- Hg2Se3TeZn2 (Pm, No. 6), uniaxially strained by -2.4% along [100]: PET-OMAD-S (machine-learned potential) cell volume per atom 26.6 Å3/atom
- ClNZn2 (P3m1, No. 156), (0001) biaxial strain, ε = +3%: DFT-LDA cell volume per atom 16.3 Å3/atom
- lithium calcium tantalum oxide Li2CaTa2O7 (I4/mmm, No. 139): r2SCAN meta-GGA cell volume per atom 11.7 Å3/atom
- ordered CdS0.5Se0.5 (P3m1, No. 156): MACE-MPA-0 (machine-learned potential) cell volume per atom 28.2 Å3/atom